Simulation summary

amorphous ternary oxide containing indium and gallium in a mole ratio of 1 to 2, Ga atom (bonded to 5 O; 3.34 Å from the defect) at an O vacancy holding one H (charge -1; as H on metal; the missing O was bonded to 2 In and 1 Ga; nearest metals Ga at 1.6 Å, In at 2.4 Å, In at 2.5 Å, Ga at 3.2 Å and Ga at 3.4 Å) by LAK on r2SCAN geometries (remark: such values missed their lab check; a learned potential made the glass; metals trap two of the electrons, and in HSE06 such forms are almost never as stable as charge +1; includes a lasting rearrangement of the glass) → NQCC C_Q for Ga-71 20.2 MHz
amorphous Ga-Zn oxide (Ga:Zn = 1:1), Ga atom (bonded to 5 O at 1.89 to 2.10 Å), defect-free, quenched sample 4 by r2SCAN with semicore states (remark: such values missed their lab check; a learned potential made the glass) → NQCC C_Q for Ga-71 -22.1 MHz
amorphous ternary oxide containing gallium and zinc in a mole ratio of 5 to 1, Ga atom (with a share of the trapped electrons; neighbours O at 1.90, 1.91, 2.13 and 2.14 Å; nearest metal Ga at 2.38 Å; 4.44 Å from the defect) at interstitial H (charge -1; as a hydroxyl; nearest metals Ga at 2.3 Å, Ga at 2.4 Å, Ga at 2.6 Å, Ga at 2.7 Å and Zn at 3.1 Å) by r²SCAN (remark: such values missed their lab check; a learned potential made the glass; metals trap two of the electrons) → NQCC C_Q for Ga-71 -30.9 MHz, quadrupolar asymmetry parameter ηQ 0.34
amorphous ternary oxide containing indium and gallium in a mole ratio of 1 to 5, Ga atom (bonded to 5 O at 1.87 to 1.99 Å), defect-free, quenched sample 4 by LAK on r2SCAN geometries (remark: such values missed their lab check; a learned potential made the glass) → NQCC C_Q for Ga-71 9.6 MHz
amorphous indium gallium zinc oxide with an atomic ratio of In:Ga:Zn = 1:2:1, Ga atom (bonded to 5 O at 1.88 to 2.02 Å), defect-free, quenched sample 8 by r2SCAN with semicore states (remark: such values missed their lab check; a learned potential made the glass) → NQCC C_Q for Ga-71 -16.0 MHz
amorphous indium gallium zinc oxide with an atomic ratio of In:Ga:Zn = 1:3:2, Ga atom (bonded to 4 O; 2.95 Å from the defect) at an O vacancy (charge +2; the missing O was bonded to 2 In, 1 Ga and 1 Zn; nearest metals Zn at 2.2 Å, In at 2.3 Å, In at 2.3 Å, Ga at 2.9 Å and Ga at 3.2 Å) by r²SCAN (remark: such values missed their lab check; a learned potential made the glass) → NQCC C_Q for Ga-71 43.1 MHz, quadrupolar asymmetry parameter ηQ 0.54
amorphous In-Ga-Zn oxide (In:Ga:Zn = 3:2:1), Ga atom (bonded to 4 O at 1.81 to 1.88 Å) (the higher in coupling of 2 such), defect-free, quenched sample 4 by LAK on r2SCAN geometries (remark: such values missed their lab check; a learned potential made the glass) → NQCC C_Q for Ga-71 12.8 MHz
amorphous Ga2O3, Ga atom (bonded to 5 O; 3.47 Å from the defect) at interstitial H (charge -1; as a hydroxyl; nearest metals Ga at 2.5 Å, Ga at 2.5 Å, Ga at 2.7 Å, Ga at 2.9 Å and Ga at 3.1 Å) by r²SCAN (remark: such values missed their lab check; a learned potential made the glass; metals trap two of the electrons) → NQCC C_Q for Ga-71 27.3 MHz, quadrupolar asymmetry parameter ηQ 0.25
amorphous indium gallium zinc oxide with an atomic ratio of In:Ga:Zn = 1:4:1, Ga atom (neighbours O at 1.85, 1.86 and 1.95 Å; H at 1.61 Å; nearest metal Ga at 3.11 Å; 1.61 Å from the defect) at an O vacancy holding two H (charge +2; as one H on metal and a hydroxyl; the missing O was bonded to 2 Ga and 1 Zn; nearest metals Ga at 1.8 Å, Ga at 1.9 Å, Zn at 2.6 Å, Ga at 2.9 Å and Ga at 3.7 Å) by LAK on r2SCAN geometries (remark: such values missed their lab check; a learned potential made the glass; the sign means little, as η is near 1) → NQCC C_Q for Ga-71 19.0 MHz, quadrupolar asymmetry parameter ηQ 0.97
amorphous Ga-Zn oxide (Ga:Zn = 2:1), Ga atom (bonded to 4 O; 2.36 Å from the defect) at interstitial H (charge -1; as a hydroxyl; nearest metals Zn at 2.3 Å, Ga at 2.4 Å, Ga at 2.5 Å, Ga at 2.7 Å and Ga at 2.8 Å) by HSE06 on r2SCAN geometries (remark: such values missed their lab check; a learned potential made the glass; metals trap two of the electrons; includes a lasting rearrangement of the glass) → NQCC C_Q for Ga-71 -30.3 MHz
amorphous phase of InGaZnO4 (3 K/ps quench), Ga atom (bonded to 4 O; 3.92 Å from the defect) at interstitial H (charge -1; as a hydroxyl; nearest metals Zn at 2.5 Å, In at 2.5 Å, Zn at 2.5 Å, In at 2.6 Å and Zn at 2.6 Å) by HSE06 on r2SCAN geometries (remark: such values missed their lab check; a learned potential made the glass; it may ionize in a larger cell; metals trap two of the electrons, and in HSE06 such forms are almost never as stable as charge +1; includes a lasting rearrangement of the glass) → NQCC C_Q for Ga-71 13.7 MHz